Calculated properties

Crystal  Symmetry  System  Method  Result  measured
baddeleyite-type HfO2  -  -  Boltzmann equation in r2SCAN  relative coherence contribution to the lattice thermal conductivity at 300 K (r2SCAN) 3.00 %; κL anisotropy (max/min) at 300 K from the r²SCAN phonon BTE 1.34; smallest eigenvalue of the κL tensor at 300 K (r2SCAN-BTE) 10.30 W m-1 K-1; r2SCAN average phonon linewidth-to-frequency ratio at 300 K 1.4 %; κl,avg (300 K, phonon BTE, r2SCAN) 12.34 W m-1 K-1  thermal conductivity = 1.67 W/(m K) (monoclinic, 311 K)
PdPtSi  P-62m  -  r2SCAN  B0 212 GPa  -
Cs2Au2Cd  Immm  (011) surface  r2SCAN+rVV10  WF 1.69 eV  -
Ge1 Li2 Se3  Imm2, #44  -  r2SCAN  high-frequency dielectric constant ε∞ (r2SCAN) 5.36  -
InAlTe2  R3m  -  r2SCAN+rVV10  calculated EP at the smallest direct gap 2.14 eV  -
ZnSc8Hf4Zr2N15  C2/m  -  r2SCAN  average volume per atom 11.5 Å³/atom  -
B1 Na6 O8 P3  Imm2, #44  -  r2SCAN+rVV10  E_form -2.11 eV atom⁻¹  -
Fe1 O4 Sb1  I41md, #109  temperature: 300  Boltzmann equation in PET-OMat, on a structure that the potential relaxed and DFT didn't  MLIP-BTE fraction of phonon thermal conductivity arising from intermode tunneling at 300 K 3.07 %; relative contribution of four-phonon processes to the scattering of heat-carrying modes at 300 K, from the Boltzmann transport equation with a machine-learned potential 3.6 %; thermal-conductivity-weighted median phonon mean free path at 300 K from the BTE with a machine-learning interatomic potential 61.6 nm; phonon thermal conductivity along a at 300 K from the BTE with MLIP force constants 17.56 W m-1 K-1; κL along b at 300 K (BTE, MLIP) 17.56 W m-1 K-1; lattice contribution to the c-axis thermal conductivity at 300 K from Boltzmann transport theory with a machine learning potential (MLP) 24.89 W m-1 K-1  -
Mg4Ni4GeSb3  P-43m  -  r2SCAN+rVV10  B0 97 GPa  -
intermetallic ErPdHg(30-32) surface  P-62m, #189  -  r2SCAN  γ_surf 1.10 J m⁻²  -
As6 Cd5 Si2  P212121, #19  -  HSE06  calculated band gap 0.62 eV  -
SrZn2O3 (strontium zinc oxide)  Imm2, #44  -  r2SCAN  volumetric mass density 5.59 g cm⁻³; decomposition energy ΔEd (compound minus competing phases) 38 meV per atom; E_coh 4.27 eV atom⁻¹  -